Calculated properties

Compound  System  Functional  Remark  σ of E_f over sites at EF = VBM, q = +2 [eV]
self-trapped holes (a peroxide at charge +2) in amorphous InGaZnO4 of low density (5.53 g/cm³)  Fermi energy at the CB minimum, relative to the defect-free film  r²SCAN  a learned potential made the glass; not checked against measurements, and a related check on crystals missed  0.48